{"formula": "BaSbAs2", "sg": "C2/m", "xc": "RPA@r2SCAN", "E_f [eV/atom]": -0.74}